Computed values

An O atom (neighbours Zn at 2.00 Å (which has 3 O), In at 2.19 Å (6 O), In at 2.30 Å (5 O), In at 2.41 Å (5 O); 2.95 Å from the defect) at an O vacancy (charge +1; the missing O was bonded to 1 In and 2 Zn; nearest metals Zn at 2.1 Å, Zn at 2.2 Å, In at 2.2 Å, Zn at 3.5 Å and In at 5.0 Å) in amorphous InGaZnO4 of low density (5.24 g/cm³) was studied in r2SCAN meta-GGA (remark: a learned potential made the glass; this form is never the stable one in HSE06), where its l = 0 component of the spin population in the atom's PAW augmentation sphere equals 0.013 electrons and its l = 1 projected spin population in the atom's PAW augmentation sphere equals 0.066 electrons.